Computed values

| formula | symmetry | system | theory | remark | result |
|---|---|---|---|---|---|
| ordered AlTe₀.₇₅Se₀.₂₅At | #1 | - | r2SCAN+D3(BJ) | without LO-TO splitting | top zone-centre optical mode 392 cm-1 |
| GePdS₄ | #10 | - | PBEsol+DMFT | - | largest persistent d-electron local moment in the paramagnet 0.000 Bohr magnetons; largest instantaneous d-electron local moment 0.994 Bohr magnetons |
| GeO₄Zr | #65 | -2.25% axial strain in the [100] direction | LDA | - | calculated band gap 1.35 eV |
| IrRuSe₆Sr | #149 | - | BLYP | doubtful: it relaxed to a cell whose proportions differ from the given one's by over 8% | calculated band gap 0.00 eV |
| K2PdSe2 | Immm | - | r2SCAN | - | static relative permittivity 9.4 |
| Ag₂Cs₂HfS₄ | #21 | - | rev-vdW-DF2 | - | mh* (harmonic average over directions) 0.939 m_0 |
| Cd₂NbO₆Y | #146 | - | SevenNet-l3i5+D3(BJ) (machine-learned potential) | - | shear modulus (VRH average) 52.02 GPa; Hill-averaged Young's modulus 139.3 GPa; c11 242.8 GPa; c12 133.5 GPa; c13 105.3 GPa; c33 163.7 GPa |
| PtV₈ | #139 | - | r2SCAN | - | enthalpy of formation -0.23 eV atom⁻¹ |